1. Si0.5Ge0.5(100) with Si–Ge dimers each carrying OH on the Si and H on the Ge, the OH alternating sides along the row, reaction O-[C3H9Si]* + HfCl4 → O-HfCl3* + [C3H9Si]Cl at a full inhibitor layer of (dimethylamino)trimethylsilane (bound by SiMe3(NMe2) + H* → SiC3H9* + C2H7N; 3.3 per nm²), 1.22 nm² surface unit cell: rev-vdW-DF2//r2SCAN+rVV10 (remark: not checked against measurements; one random arrangement of the alloy) reaction energy (from the separated reactants to the adsorbed products) 1.94 eV, reaction energy (from the separated reactants to the separated products) 0.09 eV
2. OH-terminated amorphous SiO2 (4.1 OH nm⁻²), reaction O-H* + CoCp(CO)2 → O-Co(CO)2* + CpH (CoCp(CO)2 = dicarbonyl(cyclopentadienyl)cobalt) at a full inhibitor layer of acetic acid (bound by AcOH + OH* → C2H3O2* + H2O; 3.4 per nm²), 1.45 nm² surface unit cell: optB88-vdW//r2SCAN+rVV10 (remark: not checked against measurements; one patch of a glass that a learned potential made; the slab has a lower form) reaction energy (from the separated reactants to the adsorbed products) 1.10 eV, reaction energy (from the separated reactants to the separated products) 1.21 eV
3. bare TiN(100) slab, reaction Mo(CO)6 → Mo(CO)5* + CO* at a full inhibitor layer of iodoethane (bound by EtI → C2H5* + I*; 1.7 per nm²), less one molecule per cell,, 1.78 nm² surface unit cell: optB88-vdW//r2SCAN+rVV10 (remark: not checked against measurements; its electronic state is in doubt) reaction energy (from the separated reactants to the adsorbed products) -1.12 eV
4. clean W(110), reaction Zr(NMe2)4 → Zr(NMe2)3* + NMe2* (Zr(NMe2)4 = tetrakis(dimethylamido)zirconium) at a full inhibitor layer of aniline (bound by aniline → C6H6N* + ½ H2; 2.7 per nm²), 1.48 nm² surface unit cell: rev-vdW-DF2//r2SCAN+rVV10 (remark: not checked against measurements) reaction energy (from the separated reactants to the adsorbed products) -0.16 eV
5. clean Ru(0001), reaction C7H18NSi* + H2 → SiMe3(NEt2) + H* at a full inhibitor layer of (diethylamino)trimethylsilane (bound by SiMe3(NEt2) → SiC7H18N* + ½ H2; 1.9 per nm²), 1.57 nm² surface unit cell: optB88-vdW//r2SCAN+rVV10 (remark: r2SCAN+rVV10 missed its lab check on layers' densities and losses) reaction energy (from the separated reactants to the adsorbed products) -0.47 eV
6. clean Cu(111), reaction HfCp(NMe2)3 → Hf(C5H5)(NMe2)2* + NMe2* (HfCp(NMe2)3 = (cyclopentadienyl)tris(dimethylamido)hafnium) at a full inhibitor layer of (dimethylamino)dimethyl(octyl)silane (bound by SiMe2(nOct)(NMe2) → SiC12H28N* + ½ H2; 1.3 per nm²), 1.48 nm² surface unit cell: rev-vdW-DF2//r2SCAN+rVV10 (remark: not checked against measurements) reaction energy (from the separated reactants to the adsorbed products) 1.74 eV
7. amorphous HfO2 with 6.7 F per nm², reaction [C2H6N]* + MoO2Cl2 → Cl* + [C2H6N]MoO2Cl at a full inhibitor layer of (dimethylamino)trimethylsilane (bound by SiMe3(NMe2) + F* → C2H6N* + SiC3H9F; 2.5 per nm²), 1.19 nm² cell: HSE06-D3(BJ)//r2SCAN+rVV10 (remark: not checked against measurements; one patch of a glass that a learned potential made; the slab has a lower form) reaction energy (from the separated reactants to the adsorbed products) -0.41 eV, reaction energy (from the separated reactants to the separated products) -0.64 eV
8. amorphous WO3 with 4.1 OH per nm² (a model of tungsten's native oxide), carrying the product of O-H* + Ru(C6H6)(chd) → O-Ru(C6H6)(chd·H)*, reaction Ru(C6H6)(chd·H)* + H2 → RuH(C6H6)* + chd·H2, 1.46 nm² cell: r2SCAN+rVV10 (remark: not checked against measurements; one patch of a glass that a learned potential made; other bonds change too; the gaseous product is hardly bound there) reaction energy (from the separated reactants to the adsorbed products) 0.28 eV
9. clean Mo(110), reaction Ta(NtBu)(NMe2)3 → Ta(NtBu)(NMe2)2* + NMe2* (Ta(NtBu)(NMe2)3 = (tert-butylimido)tris(dimethylamido)tantalum) at a full inhibitor layer of aniline (bound by aniline → C6H6N* + ½ H2; 2.6 per nm²), less one molecule per cell,, 1.54 nm² surface unit cell: optB88-vdW//r2SCAN+rVV10 (remark: not checked against measurements) reaction energy (from the separated reactants to the adsorbed products) -1.63 eV
10. OH-terminated amorphous Al2O3 (7.2 OH nm⁻²), reaction O-H* + MoO2Cl2 → O-MoO2Cl* + HCl at a full inhibitor layer of (dimethylamino)dimethyl(octyl)silane (bound by SiMe2(nOct)(NMe2) + H* → SiC10H23* + C2H7N; 2.7 per nm²), 1.11 nm² surface unit cell: optB88-vdW//r2SCAN+rVV10 (remark: not checked against measurements; one patch of a glass that a learned potential made; the slab has a lower form) reaction energy (from the separated reactants to the separated products) 0.09 eV
11. amorphous MoO3 with 4.1 OH per nm² (a model of molybdenum's native oxide), carrying the product of O-H* + Ru(dmpd)2 → O-Ru(dmpd)* + Hdmpd, reaction Ru(dmpd)* + H2 → RuH(dmpd)* + H* (with that H on an atom that held the fragment), 1.46 nm² surface unit cell: r2SCAN+rVV10 (remark: not checked against measurements; one patch of a glass that a learned potential made; the precursor's own reaction is doubtful) reaction energy (from the separated reactants to the adsorbed products) -0.53 eV